DFT results

Calculations on the (0001) facet of Zr3N2 in R-3c, rhombohedral (7.9 Å thin film) with DFT (PBE) yield an avg. NN distance rNN of 2.156 Å, a distance between the top and bottom atomic planes of the slab of 6.916 Å and a minimum distance between any two atoms of 2.057 Å. Calculations on the (11-20) facet of In2GaSb3 in P3m1, trigonal (9.0 Å thin film) with DFT (PBEsol) yield an avg. NN distance rNN of 2.724 Å, a distance between the top and bottom atomic planes of the slab of 7.607 Å and a minimum distance between any two atoms of 2.635 Å. With DFT (PBEsol), we obtain for the (11-20) surface of delafossite PdCoO2 in R-3m (4.2 Å film) an avg. NN distance rNN of 1.858 Å, a distance between the top and bottom atomic planes of the slab of 2.758 Å and a minimum distance between any two atoms of 1.813 Å. Calculations on the (100) surface of Sc5InN6 in C2/m (4.8 Å film) with DFT (PBEsol) yield an avg. NN distance rNN of 2.194 Å, a distance between the top and bottom atomic planes of the slab of 3.194 Å and a minimum distance between any two atoms of 2.152 Å. With DFT (PBE), we obtain for the (11-20) surface of 2H-AuAlO2 in P63/mmc (5.9 Å film) an avg. NN distance rNN of 1.864 Å, a distance between the top and bottom atomic planes of the slab of 5.245 Å and a minimum distance between any two atoms of 1.789 Å. With r2SCAN meta-GGA, we obtain for the (11-20) facet of HfZr2S6 in P-3m1, trigonal (7.0 Å thin film) an avg. NN distance rNN of 2.465 Å, a distance between the top and bottom atomic planes of the slab of 6.669 Å and a minimum distance between any two atoms of 2.422 Å. With DFT (PBE), we obtain for the (0001) facet of C40 chromium disilicide (8.5 Å thin film) (remark: doubtful) an avg. NN distance rNN of 2.399 Å, a distance between the top and bottom atomic planes of the slab of 6.481 Å and a minimum distance between any two atoms of 2.341 Å. With r2SCAN meta-GGA, we obtain for the (001) facet of LaNiSi2 in Cmcm, orthorhombic (6.1 Å thin film) an avg. NN distance rNN of 2.521 Å, a distance between the top and bottom atomic planes of the slab of 4.310 Å and a minimum distance between any two atoms of 2.274 Å. Calculations on the (100) facet of ruthenium dioxide in P42/mnm, tetragonal (6.7 Å thin film) with DFT (PBEsol) yield an avg. NN distance rNN of 1.907 Å, a distance between the top and bottom atomic planes of the slab of 6.363 Å and a minimum distance between any two atoms of 1.893 Å. Calculations on the (100) surface of HfO2 in P42/nmc (7.2 Å film) with DFT (PBE) yield an avg. NN distance rNN of 2.015 Å, a distance between the top and bottom atomic planes of the slab of 5.662 Å and a minimum distance between any two atoms of 2.002 Å. With rev-vdW-DF2, we obtain for a 2D slab of HfPtS2Te2 in Pm, monoclinic (thickness 1 layer) an avg. NN distance rNN of 2.539 Å, a thickness excluding van der Waals radii of 3.463 Å, an a of 3.723 Å and a b of 6.214 Å. Calculations on the (110) facet of B2 LaHg (13.8 Å thin film) with DFT (PBE) yield an avg. NN distance rNN of 3.315 Å, a distance between the top and bottom atomic planes of the slab of 10.93 Å and a minimum distance between any two atoms of 3.264 Å.